Calculated properties

Ga2Cu2SeS3 (space group C2, #5) by r²SCAN -> VB1–VB2 splitting 0.07 eV
ZnLaRbSe3 (space group Cmcm, #63) by r2SCAN+rVV10 -> VB1–VB2 splitting 0.00 eV
LiSrAuS2 (space group P2/c) by r²SCAN -> VB1–VB2 splitting 0.23 eV
SrAg2SeS (space group I4cm) by r2SCAN+rVV10 -> VB1–VB2 splitting 0.00 eV
lithium metaborate dihydrate (LiB(OH)4) (space group Pbca, #61) by r²SCAN -> VB1–VB2 splitting 0.00 eV
MgCdS2 (space group P1) by r²SCAN -> VB1–VB2 splitting 0.07 eV
K8As2Se (space group Immm, #71) by r2SCAN+rVV10 -> VB1–VB2 splitting 0.00 eV
TiSc2Rb2S6 (space group C2/m, #12) by r2SCAN+rVV10 -> VB1–VB2 splitting 0.00 eV
calcium stannate (CaSnO3) (space group R-3c, #167) by r²SCAN -> VB1–VB2 splitting 0.04 eV
Ag3PF6Br2 (space group C2/m, #12) by r²SCAN -> VB1–VB2 splitting 0.31 eV
Rb2Y2PtO6 (space group C2/m) by r²SCAN -> VB1–VB2 splitting 0.00 eV
SrLaCuTe2S (space group Cmcm) by r2SCAN+rVV10 -> VB1–VB2 splitting 0.00 eV
V2MgAg2BaO8 (space group P-3, #147) by r²SCAN -> VB1–VB2 splitting 0.00 eV
C14H12N2O4 (space group P-1) by r2SCAN+rVV10 -> VB1–VB2 splitting 0.08 eV
PbHgTc2O8 (space group R-3m) by r²SCAN -> VB1–VB2 splitting 1.82 eV
C8H16N2O4 (space group P21, #4) by r2SCAN+rVV10 -> VB1–VB2 splitting 0.00 eV
C8H15N3O3S (space group P-1, #2) by r2SCAN+rVV10 -> VB1–VB2 splitting 0.00 eV
BeAc2BaS5 (space group I4/mcm, #140) by r²SCAN -> VB1–VB2 splitting 0.00 eV
Zn3Mg2SeS4 (space group I-4m2, #119) by r²SCAN -> VB1–VB2 splitting 0.00 eV
elpasolite Cs2NaScF6 (space group Fm-3m) by r²SCAN -> VB1–VB2 splitting 0.00 eV
C4H9Br2NO2 (space group P212121, #19) by r2SCAN+rVV10 -> VB1–VB2 splitting 0.00 eV
BiInIr2Nb2 (space group I-42d, #122) by r²SCAN -> VB1–VB2 splitting 0.00 eV
Sb2O5 (space group Pbam) by r²SCAN -> VB1–VB2 splitting 0.19 eV
Na5KP2 (space group Immm, #71) by r2SCAN+rVV10 -> VB1–VB2 splitting 0.03 eV